Relaxed structures from a DFT study of Rh on Ga's site in GaP (F-43m)

They can include metastable forms and reference structures, such as a clean host or a free molecule. Learned potentials proposed many of the starting structures, and made any amorphous part.

A periodic cell (Ga127P128Rh, charge -1, net moment 3 μB), relaxed in DD-r2SCAN (10.7% exact exchange):
256
Lattice="-10.8878 10.8878 10.8878 10.8878 -10.8878 10.8878 10.8878 10.8878 -10.8878" pbc="T T T"
P 6.806 6.805 -6.807
P 9.527 9.527 -6.808
P 6.803 12.25 -6.803
Ga 5.446 5.445 -5.446
Ga 8.166 8.168 -5.447
Ga 13.609 8.164 -5.447
Ga 5.441 10.891 -5.442
Ga 10.886 10.887 -5.447
P 6.807 4.085 -4.083
P 12.249 4.083 -4.083
P 4.082 6.804 -4.083
P 9.527 6.806 -4.084
P 6.804 9.527 -4.083
P 12.247 9.526 -4.084
P 4.081 12.251 -4.082
Ga 10.887 2.722 -2.722
Ga 16.331 2.722 -2.718
Ga 8.167 5.445 -2.722
Ga 13.608 5.445 -2.721
Ga 5.443 8.166 -2.722
Ga 10.887 8.166 -2.722
Ga 2.721 10.892 -2.72
Ga 8.167 10.886 -2.721
Ga 5.443 13.61 -2.718
Ga 2.705 16.348 -2.7
P 6.802 1.36 -1.361
P 12.249 1.361 -1.361
P 17.689 1.364 -1.361
P 4.081 4.08 -1.361
P 9.526 4.083 -1.36
P 14.968 4.085 -1.36
P 1.36 6.803 -1.362
P 6.804 6.805 -1.36
P 12.247 6.806 -1.359
P 4.082 9.527 -1.361
P 9.527 9.526 -1.359
P 6.807 12.247 -1.36
P 1.36 12.253 -1.361
P 4.085 14.968 -1.361
Ga 16.334 0.002 0.003
Ga 2.714 2.712 -0.007
Ga 8.163 2.72 -0.001
Ga 13.608 2.724 0.003
Ga 19.051 2.719 0.003
Ga 5.441 5.441 -0.001
Ga 10.886 5.445 0.004
Ga 2.72 8.165 -0.001
Ga 8.166 8.164 0.004
Ga 0.001 10.892 -0.001
Ga 5.446 10.886 0.003
Ga 2.724 13.613 0.003
Ga 0.022 16.348 -0.016
Ga 5.44 16.329 0.003
Ga 2.705 19.032 -0.016
P 6.802 -1.361 1.36
P 12.249 -1.361 1.361
P 17.689 -1.361 1.364
P -1.362 1.364 1.364
P 4.08 1.358 1.358
P 9.526 1.359 1.359
P 14.969 1.363 1.363
P 1.36 4.08 1.36
P 6.803 4.081 1.36
P 12.248 4.084 1.364
P -1.362 6.804 1.361
P 4.08 6.804 1.359
P 9.527 6.805 1.365
P 1.361 9.527 1.361
P 6.806 9.526 1.364
P 4.084 12.247 1.363
P -1.361 12.251 1.36
P 1.361 14.968 1.364
P 1.359 20.413 1.351
Ga 10.887 -2.722 2.722
Ga 16.331 -2.718 2.722
Ga 2.714 -0.007 2.713
Ga 8.163 -0.001 2.72
Ga 13.608 0.003 2.724
Ga 19.051 0.002 2.719
Ga -0.004 2.722 2.722
Ga 5.44 2.718 2.719
Ga 10.884 2.722 2.722
Ga 16.328 2.726 2.726
Ga -2.725 5.445 2.724
Ga 2.72 5.441 2.72
Ga 8.163 5.442 2.725
Ga 13.602 5.451 2.732
Ga 0 8.166 2.722
Ga 5.443 8.162 2.722
Ga 10.887 8.166 2.734
Ga -2.721 10.891 2.72
Ga 2.724 10.886 2.724
Ga 8.173 10.881 2.732
Ga 0.003 13.61 2.722
Ga 5.447 13.606 2.726
Ga 2.724 16.329 2.719
Ga 0 19.054 2.71
P 6.807 -4.083 4.085
P 12.249 -4.083 4.083
P 4.081 -1.361 4.081
P 9.526 -1.36 4.083
P 14.968 -1.36 4.086
P 1.36 1.36 4.081
P 6.803 1.36 4.082
P 12.248 1.364 4.085
P -1.362 4.085 4.085
P 4.081 4.081 4.082
P 9.526 4.08 4.08
P 14.968 4.086 4.086
P -4.086 6.805 4.085
P 1.361 6.805 4.083
P 6.802 6.805 4.08
P 12.246 6.807 4.093
P -1.362 9.527 4.083
P 4.085 9.526 4.085
P 9.528 9.525 4.093
P 1.361 12.247 4.086
P 6.807 12.246 4.086
P -4.082 12.25 4.082
P -1.361 14.972 4.081
P 4.084 14.969 4.085
P 1.36 17.693 4.079
Ga 5.446 -5.446 5.446
Ga 8.167 -2.723 5.446
Ga 13.608 -2.721 5.446
Ga 5.441 -0.001 5.441
Ga 10.886 0.004 5.445
Ga -2.725 2.724 5.446
Ga 2.72 2.72 5.441
Ga 8.163 2.725 5.442
Ga -0.001 5.445 5.446
Ga 5.447 5.442 5.442
Ga -2.726 8.168 5.445
Ga 2.725 8.164 5.445
Ga 0 10.886 5.446
Ga -2.721 13.612 5.442
Ga 2.724 13.608 5.446
Ga 0.001 16.333 5.44
Ga 13.602 2.732 5.452
Ga 10.865 5.46 5.46
Ga 16.322 5.451 5.452
Ga 8.182 8.144 5.46
Ga 5.453 10.881 5.452
Ga 8.173 13.6 5.452
P 6.806 -6.807 6.806
P 4.082 -4.083 6.805
P 9.527 -4.084 6.806
P 6.804 -1.36 6.805
P 12.247 -1.359 6.806
P -1.362 1.361 6.805
P 4.08 1.359 6.805
P 9.527 1.365 6.805
P -4.086 4.084 6.806
P 1.361 4.083 6.805
P 6.801 4.08 6.805
P 12.246 4.093 6.807
P -1.363 6.806 6.806
P 4.086 6.805 6.805
P 9.546 6.825 6.825
P 14.96 6.807 6.807
P -4.087 9.527 6.805
P 1.362 9.526 6.806
P 6.815 9.525 6.807
P 12.228 9.507 6.825
P -1.362 12.249 6.805
P 4.085 12.247 6.806
P 9.528 12.239 6.807
P -6.802 12.252 6.805
Ga 8.182 5.46 8.144
Ga 8.166 -5.448 8.168
Ga 13.609 -5.448 8.164
Ga 5.443 -2.722 8.166
Ga 10.887 -2.722 8.166
Ga 2.72 -0.001 8.165
Ga 8.166 0.004 8.164
Ga 0 2.722 8.166
Ga 5.443 2.722 8.162
Ga 10.887 2.734 8.166
Ga -2.726 5.445 8.168
Ga 2.725 5.445 8.164
Ga -5.456 8.166 8.166
Ga 0 8.166 8.166
Ga 5.456 8.166 8.166
Rh 10.887 8.166 8.166
Ga -2.726 10.887 8.164
Ga 2.725 10.887 8.168
Ga 8.182 10.872 8.188
Ga -5.444 13.61 8.162
P 9.527 -6.809 9.527
P 6.804 -4.083 9.527
P 4.082 -1.361 9.528
P 9.527 -1.359 9.526
P 1.361 1.361 9.528
P 6.806 1.364 9.527
P -1.362 4.083 9.527
P 4.085 4.084 9.527
P 9.528 4.093 9.525
P -4.087 6.805 9.527
P 1.362 6.806 9.526
P 6.815 6.807 9.525
P 12.228 6.825 9.507
P -6.815 9.525 9.525
P -1.363 9.526 9.526
P 4.086 9.527 9.527
P 9.546 9.507 9.507
Ga 5.441 -5.442 10.891
Ga 10.886 -5.448 10.887
Ga 2.721 -2.72 10.892
Ga 8.167 -2.721 10.887
Ga 0.001 -0.001 10.892
Ga 5.446 0.003 10.887
Ga -2.721 2.72 10.891
Ga 2.724 2.724 10.887
Ga 8.173 2.732 10.881
Ga 0 5.445 10.887
Ga 5.453 5.451 10.881
Ga -2.726 8.164 10.887
Ga 2.725 8.168 10.887
Ga 8.182 8.188 10.872
Ga -5.454 10.88 10.881
Ga -0.001 10.886 10.887
Ga 10.865 10.872 10.872
P 6.807 -1.36 12.247
P 4.084 1.363 12.248
P 1.361 4.085 12.247
P 6.807 4.086 12.246
P -1.362 6.805 12.249
P 4.085 6.805 12.248
P 9.528 6.807 12.239
P 6.803 -6.803 12.251
P 4.081 -4.082 12.252
P 1.36 -1.361 12.253
P -1.361 1.36 12.252
P -4.082 4.081 12.251
P -6.802 6.805 12.252
Ga 5.443 -2.718 13.61
Ga 2.724 0.002 13.613
Ga 0.003 2.722 13.61
Ga 5.447 2.726 13.607
Ga -2.721 5.441 13.612
Ga 2.724 5.445 13.608
Ga 8.173 5.451 13.6
Ga -5.444 8.162 13.61
P 4.085 -1.361 14.968
P 1.361 1.364 14.968
P -1.361 4.08 14.972
P 4.084 4.084 14.969
Ga 2.705 -2.7 16.348
Ga 0.022 -0.016 16.348
Ga 5.44 0.002 16.33
Ga 2.724 2.719 16.33
Ga 0.001 5.44 16.333
P 1.36 4.079 17.693
Ga 2.705 -0.016 19.032
Ga 0 2.71 19.054
P 1.359 1.351 20.413

A periodic cell (Ga127P128Rh, charge +1, net moment 1 μB), relaxed in r2SCAN:
256
Lattice="-10.9039 10.9039 10.9039 10.9039 -10.9039 10.9039 10.9039 10.9039 -10.9039" pbc="T T T"
P 12.262 9.539 -9.531
Ga 10.899 8.176 -8.165
Ga 8.174 10.901 -8.168
P 6.808 6.813 -6.806
P 12.266 6.816 -6.809
P 9.538 9.541 -6.808
P 6.813 12.268 -6.811
Ga 5.446 5.447 -5.445
Ga 10.903 5.452 -5.447
Ga 8.174 8.177 -5.446
Ga 5.45 10.904 -5.449
P 12.267 4.088 -4.088
P 4.085 6.813 -4.085
P 9.538 6.813 -4.086
P 6.811 9.541 -4.086
P 4.086 12.27 -4.087
Ga 10.903 2.726 -2.726
Ga 2.724 5.449 -2.723
Ga 8.173 5.448 -2.724
Ga 13.634 5.448 -2.727
Ga 5.448 8.177 -2.725
Ga 10.903 8.179 -2.726
Ga 2.724 10.904 -2.725
Ga 8.171 10.909 -2.726
Ga 5.442 13.642 -2.732
P 6.817 1.363 -1.361
P 12.264 1.363 -1.363
P 4.085 4.082 -1.361
P 9.54 4.088 -1.364
P 14.998 4.081 -1.364
P 1.365 6.813 -1.36
P 6.811 6.813 -1.363
P 12.269 6.813 -1.365
P 4.087 9.541 -1.362
P 9.536 9.543 -1.365
P 6.805 12.276 -1.364
P 4.07 15.017 -1.367
Ga 5.459 0.004 0.005
Ga 10.904 0.005 0.006
Ga 16.346 -0.003 0.004
Ga 2.724 2.716 -0.001
Ga 8.18 2.73 0.004
Ga 13.629 2.723 -0.003
Ga 0.002 5.449 -0.001
Ga 5.451 5.45 0.002
Ga 10.904 5.452 -0.005
Ga 2.729 8.178 0.004
Ga 8.174 8.178 -0.004
Ga 0 10.904 -0.001
Ga 5.446 10.909 -0.003
Ga 2.719 13.639 -0.006
Ga 0.004 21.787 -0.001
P 1.358 15.018 1.344
P 4.068 17.722 1.343
P 6.817 -1.361 1.365
P 12.263 -1.362 1.367
P 17.692 -1.356 1.389
P 20.439 1.348 1.356
P 4.09 1.361 1.365
P 9.541 1.373 1.373
P 14.989 1.364 1.365
P 1.364 4.082 1.36
P 6.817 4.092 1.368
P 12.266 4.089 1.359
P 17.721 4.085 1.361
P -1.36 6.813 1.359
P 4.096 6.814 1.371
P 9.54 6.816 1.358
P 1.363 9.541 1.362
P 6.813 9.543 1.36
P -1.362 12.27 1.361
P 4.084 12.275 1.358
P 9.538 12.267 1.36
P 6.809 14.996 1.36
P -1.376 17.721 1.38
Ga 5.443 -2.719 2.718
Ga 10.902 -2.727 2.73
Ga 16.337 -2.733 2.744
Ga 2.731 0.004 2.734
Ga 8.18 0.005 2.732
Ga 13.626 0 2.728
Ga 0.005 2.717 2.721
Ga 5.454 2.729 2.729
Ga 10.909 2.738 2.736
Ga 16.358 2.723 2.724
Ga -2.72 5.447 2.721
Ga 2.728 5.45 2.726
Ga 13.639 5.445 2.712
Ga 8.183 5.458 2.728
Ga 0.001 8.177 2.723
Ga 5.46 8.185 2.735
Ga 10.908 8.176 2.713
Ga -2.724 10.904 2.724
Ga 2.723 10.909 2.721
Ga 8.172 10.908 2.719
Ga -0.007 13.642 2.717
Ga 5.448 13.633 2.723
Ga -2.736 16.349 2.74
Ga 2.72 16.362 2.725
P 12.263 -4.091 4.093
P 4.09 -1.361 4.092
P 9.54 -1.363 4.091
P 14.982 -1.361 4.099
P 1.364 1.363 4.092
P 6.819 1.372 4.094
P 12.265 1.366 4.092
P -1.362 4.081 4.083
P 4.094 4.092 4.092
P 9.545 4.114 4.108
P 14.996 4.089 4.086
P -4.081 6.813 4.083
P 1.362 6.813 4.086
P 6.835 6.818 4.109
P 12.278 6.817 4.073
P -1.36 9.541 4.085
P 4.086 9.543 4.087
P 9.544 9.539 4.079
P -4.086 12.268 4.088
P 1.362 12.276 4.08
P 6.813 12.265 4.087
P -1.364 14.993 4.094
P 4.086 14.996 4.084
Ga 8.174 -2.726 5.448
Ga 13.634 2.725 5.447
Ga -5.438 5.445 5.442
Ga 0.001 5.448 5.448
Ga -2.721 8.177 5.448
Ga 2.721 8.178 5.449
Ga -5.443 10.901 5.448
Ga -0.001 10.909 5.446
Ga 5.444 10.908 5.447
Ga 2.723 13.633 5.449
Ga 10.901 -5.455 5.454
Ga 2.728 -2.726 5.456
Ga 13.623 -2.729 5.458
Ga 0.001 0 5.457
Ga 5.457 0.005 5.455
Ga 10.902 0 5.454
Ga -2.724 2.723 5.452
Ga 2.729 2.73 5.455
Ga 8.184 2.736 5.459
Ga 5.453 5.458 5.458
Ga 10.931 5.48 5.464
Ga 8.193 8.207 5.467
Ga 10.899 10.883 5.453
Ga -2.726 13.627 5.455
Ga 8.179 13.62 5.453
Ga 5.451 16.354 5.45
P 4.092 -4.091 6.816
P 9.538 -4.091 6.813
P 1.367 -1.361 6.817
P 6.816 -1.363 6.814
P 12.264 -1.362 6.818
P -1.364 1.363 6.817
P 4.098 1.373 6.816
P 9.542 1.367 6.816
P -4.085 4.089 6.815
P 1.361 4.088 6.815
P 6.833 4.114 6.82
P 12.268 4.092 6.814
P -6.799 6.817 6.803
P -1.361 6.813 6.812
P 4.083 6.816 6.815
P -4.082 9.541 6.813
P 1.36 9.543 6.811
P 6.804 9.539 6.819
P 12.286 9.456 6.796
P 9.547 12.247 6.822
P -1.362 12.267 6.815
P 4.085 12.267 6.813
P -4.095 14.985 6.817
P 6.817 14.986 6.813
P 9.616 6.887 6.891
Ga 8.179 -5.455 8.176
Ga 5.455 -2.727 8.177
Ga 10.903 -2.728 8.178
Ga 2.732 0.005 8.179
Ga 8.179 0 8.177
Ga -0.001 2.726 8.178
Ga 5.461 2.738 8.184
Ga 10.903 2.728 8.178
Ga -2.722 5.452 8.178
Ga 2.721 5.452 8.178
Ga 8.189 5.48 8.206
Ga 13.618 5.48 8.15
Ga -5.439 8.176 8.174
Ga -0.001 8.179 8.178
Ga 5.438 8.176 8.183
Rh 10.904 8.257 8.178
Ga -8.18 10.883 8.182
Ga -2.722 10.904 8.179
Ga 2.721 10.904 8.177
Ga 8.179 10.883 8.174
Ga -5.457 13.621 8.184
Ga 5.456 13.621 8.173
P 9.542 -6.82 9.539
P 6.818 -4.091 9.538
P 4.092 -1.362 9.538
P 9.543 -1.362 9.538
P 1.363 1.363 9.539
P 6.817 1.366 9.539
P 12.265 1.367 9.54
P -1.362 4.088 9.542
P 4.084 4.089 9.541
P 9.539 4.092 9.542
P -4.084 6.816 9.541
P 1.36 6.813 9.544
P 12.191 6.887 9.465
P -6.805 9.539 9.537
P -1.362 9.543 9.545
P 4.081 9.541 9.543
P 6.822 12.252 9.547
P 6.798 6.817 9.553
P 9.521 9.456 9.56
Ga 8.18 -8.181 10.902
Ga 5.457 -5.457 10.898
Ga 2.729 -2.727 10.898
Ga 8.184 -2.729 10.898
Ga -0.002 0 10.899
Ga 5.453 0 10.901
Ga -2.73 2.73 10.901
Ga 2.723 2.723 10.904
Ga 8.172 2.725 10.909
Ga -0.002 5.448 10.908
Ga 5.437 5.445 10.914
Ga -5.454 5.458 10.898
Ga 10.875 5.48 10.892
Ga -8.193 8.207 10.889
Ga -2.722 8.178 10.907
Ga 2.72 8.177 10.908
Ga 8.129 8.161 10.953
P 4.095 -4.091 12.259
P 1.365 -1.363 12.26
P 6.824 -1.361 12.257
P 4.09 1.364 12.263
P 1.361 4.081 12.273
P 6.811 4.089 12.27
P -1.363 6.813 12.271
P 4.08 6.813 12.273
Ga 5.469 -2.733 13.612
Ga 2.729 -0.003 13.621
Ga -0.006 2.717 13.635
Ga 5.449 2.723 13.633
Ga -2.729 5.45 13.63
Ga 2.719 5.447 13.636
P 4.115 -1.356 14.967
P 1.368 1.348 15
P -1.365 4.082 14.996
P 4.086 4.085 14.996
P -4.097 6.814 14.985
Ga 2.774 -2.743 16.307
Ga 2.723 2.723 16.358
P 4.081 1.348 17.713
P 1.361 4.084 17.721
Ga -0.001 2.72 19.082
P 1.356 1.343 20.439

A periodic cell (Ga127P128Rh), relaxed in r2SCAN:
256
Lattice="-10.9039 10.9039 10.9039 10.9039 -10.9039 10.9039 10.9039 10.9039 -10.9039" pbc="T T T"
P 12.259 9.536 -9.532
Ga 10.894 8.175 -8.169
Ga 8.165 10.904 -8.16
P 6.802 6.812 -6.801
P 12.267 6.817 -6.81
P 9.536 9.541 -6.806
P 6.808 12.272 -6.803
Ga 5.444 5.445 -5.443
Ga 10.905 5.454 -5.448
Ga 8.17 8.178 -5.445
Ga 5.442 10.908 -5.441
P 12.267 4.088 -4.088
P 4.079 6.808 -4.081
P 9.537 6.814 -4.086
P 6.807 9.541 -4.083
P 4.081 12.277 -4.083
P 9.54 12.265 -4.086
Ga 10.903 2.725 -2.726
Ga 2.721 5.438 -2.722
Ga 8.172 5.448 -2.725
Ga 13.634 5.448 -2.726
Ga 5.444 8.175 -2.723
Ga 10.903 8.18 -2.726
Ga 2.72 10.911 -2.722
Ga 8.167 10.91 -2.724
Ga 5.433 13.654 -2.726
P 6.817 1.361 -1.36
P 12.263 1.361 -1.363
P 4.08 4.07 -1.36
P 9.539 4.088 -1.364
P 14.998 4.079 -1.366
P 1.365 6.808 -1.361
P 6.807 6.809 -1.362
P 12.269 6.814 -1.366
P 4.084 9.543 -1.362
P 9.534 9.542 -1.365
P 6.801 12.28 -1.364
P 4.058 15.037 -1.376
Ga 10.902 0.006 0.01
Ga 16.338 0 0.013
Ga 2.712 2.689 -0.013
Ga 8.178 2.729 0.005
Ga 13.625 2.725 -0.002
Ga 19.081 2.715 0.001
Ga 0.003 5.438 -0.004
Ga 5.446 5.442 0.001
Ga 10.902 5.454 -0.004
Ga 2.729 8.175 0.004
Ga 8.172 8.176 -0.003
Ga 0.003 10.911 -0.005
Ga 5.444 10.911 -0.001
Ga 10.902 10.902 -0.004
Ga 8.173 13.632 0
Ga 2.717 13.655 -0.008
Ga 2.686 19.102 -0.039
P 1.349 15.037 1.333
P 4.059 17.728 1.334
P 6.817 -1.361 1.367
P 12.261 -1.362 1.371
P 17.645 -1.348 1.436
P 20.435 1.342 1.359
P 4.09 1.355 1.365
P 9.542 1.376 1.377
P 14.98 1.368 1.37
P 1.365 4.07 1.355
P 6.817 4.093 1.371
P 12.264 4.09 1.357
P 17.721 4.083 1.361
P -1.356 6.808 1.354
P 4.097 6.812 1.372
P 9.54 6.817 1.359
P 1.363 9.543 1.359
P 6.811 9.543 1.36
P -1.358 12.277 1.356
P 4.08 12.282 1.355
P 9.537 12.264 1.36
P 6.807 14.997 1.36
Ga 10.901 -2.729 2.734
Ga 2.725 -0.004 2.729
Ga 8.179 0.007 2.733
Ga 13.619 0.004 2.735
Ga 0 2.71 2.72
Ga 5.452 2.726 2.727
Ga 10.903 2.75 2.745
Ga 16.355 2.725 2.727
Ga -2.718 5.445 2.719
Ga 2.727 5.442 2.721
Ga 13.638 5.446 2.709
Ga 8.184 5.46 2.734
Ga 0.002 8.175 2.719
Ga 5.465 8.181 2.74
Ga 10.913 8.175 2.717
Ga -2.716 10.908 2.717
Ga 2.724 10.911 2.719
Ga 8.177 10.9 2.724
Ga 5.451 13.63 2.725
Ga -0.001 13.654 2.708
Ga -2.735 16.35 2.743
Ga 2.719 16.364 2.719
Ga 16.309 -2.731 2.772
P 12.259 -4.096 4.098
P 4.092 -1.361 4.092
P 9.539 -1.361 4.094
P 14.961 -1.358 4.12
P 1.365 1.361 4.092
P 6.822 1.378 4.097
P 12.261 1.373 4.096
P -1.361 4.079 4.084
P 4.096 4.093 4.092
P 9.554 4.133 4.12
P 14.996 4.091 4.085
P -4.076 6.812 4.077
P 1.363 6.809 4.082
P 6.843 6.824 4.118
P 12.291 6.818 4.066
P -1.358 9.541 4.081
P 4.085 9.543 4.086
P 9.548 9.536 4.08
P -4.078 12.272 4.083
P 1.361 12.28 4.075
P 6.813 12.259 4.088
P -1.362 14.994 4.096
P 4.085 14.997 4.082
Ga 8.174 -2.729 5.449
Ga -5.436 5.446 5.444
Ga 0 5.448 5.447
Ga -2.72 8.178 5.445
Ga 2.722 8.176 5.447
Ga -5.435 10.904 5.44
Ga 0.001 10.91 5.442
Ga 2.725 13.632 5.448
Ga 2.731 -2.728 5.455
Ga 13.61 -2.731 5.471
Ga 0.001 -0.002 5.456
Ga 5.458 0.007 5.453
Ga 10.899 0.007 5.457
Ga -2.725 2.725 5.456
Ga 2.73 2.729 5.453
Ga 13.628 2.738 5.454
Ga 8.185 2.752 5.46
Ga 5.459 5.46 5.458
Ga 10.922 5.525 5.491
Ga 8.216 8.198 5.491
Ga 10.935 10.848 5.461
Ga 5.449 10.9 5.452
Ga -2.722 13.629 5.454
Ga 8.191 13.592 5.465
Ga 5.456 16.346 5.451
P 12.358 9.402 6.724
P 4.096 -4.095 6.815
P 9.538 -4.096 6.813
P 1.369 -1.361 6.817
P 6.819 -1.361 6.814
P 12.257 -1.359 6.824
P 4.102 1.376 6.817
P 9.542 1.377 6.817
P -4.083 4.09 6.817
P 1.361 4.088 6.814
P 6.845 4.133 6.828
P 12.268 4.109 6.813
P -1.36 6.814 6.812
P 4.084 6.817 6.815
P -4.08 9.541 6.811
P 1.36 9.542 6.808
P 6.805 9.536 6.823
P 9.554 12.208 6.829
P -1.361 12.265 6.815
P 4.085 12.264 6.812
P -4.095 14.983 6.818
P 6.822 14.974 6.812
P 9.662 6.943 6.937
Ga 8.182 -5.466 8.175
Ga 5.459 -2.729 8.176
Ga 10.903 -2.731 8.178
Ga 2.735 0.006 8.177
Ga 8.183 0.007 8.174
Ga -0.001 2.725 8.178
Ga 5.47 2.75 8.178
Ga 10.903 2.749 8.178
Ga -2.723 5.454 8.18
Ga 2.721 5.454 8.177
Ga 8.216 5.525 8.197
Ga 13.59 5.525 8.159
Ga -5.443 8.175 8.169
Ga -0.001 8.18 8.178
Ga 5.442 8.175 8.188
Rh 10.904 8.407 8.178
Ga 8.186 10.848 8.21
Ga -2.723 10.902 8.18
Ga 2.721 10.902 8.176
Ga -5.459 13.614 8.179
Ga 5.458 13.614 8.178
P 12.145 6.943 9.419
P 9.544 -6.833 9.537
P 6.823 -4.096 9.534
P 4.096 -1.362 9.536
P 9.549 -1.359 9.532
P 1.362 1.361 9.538
P 6.821 1.373 9.536
P 12.264 1.377 9.539
P -1.363 4.088 9.542
P 4.082 4.09 9.539
P 9.538 4.109 9.543
P -4.085 6.817 9.542
P 1.359 6.814 9.544
P -6.806 9.536 9.534
P -1.361 9.542 9.548
P 4.079 9.541 9.546
P 6.791 6.818 9.566
P 9.448 9.402 9.633
P 6.818 12.246 9.55
Ga 5.458 -5.459 10.895
Ga 2.732 -2.726 10.898
Ga 8.196 -2.731 10.885
Ga 5.46 0.004 10.894
Ga 2.723 2.725 10.9
Ga 8.179 2.738 10.902
Ga -0.001 5.448 10.909
Ga 5.434 5.446 10.913
Ga -5.46 5.46 10.898
Ga 10.884 5.525 10.865
Ga -2.724 8.176 10.91
Ga 2.719 8.178 10.911
Ga 10.872 10.848 10.895
Ga -5.45 10.9 10.904
Ga 8.069 8.172 11.013
P 6.845 -1.358 12.236
P 4.1 -4.092 12.253
P 1.367 -1.363 12.258
P 4.095 1.368 12.255
P 1.359 4.079 12.273
P 6.811 4.091 12.271
P -1.364 6.809 12.274
P 4.074 6.812 12.279
P 9.515 6.818 12.29
Ga 5.497 -2.731 13.584
Ga 2.738 0 13.613
Ga -0.001 2.71 13.637
Ga 5.452 2.725 13.63
Ga -2.728 5.442 13.635
Ga 2.716 5.445 13.637
Ga -5.466 8.181 13.617
P 4.161 -1.348 14.92
P 1.372 1.342 14.997
P -1.366 4.07 15.001
P 4.086 4.083 14.996
P -4.098 6.812 14.984
Ga 2.834 -2.732 16.248
Ga 2.726 2.715 16.355
Ga -0.004 5.438 16.361
P 4.111 -4.086 17.694
P 4.084 1.342 17.71
P 1.358 4.07 17.723
Ga 2.717 -0.056 19.05
Ga -0.001 2.693 19.082
P 1.349 1.304 20.432
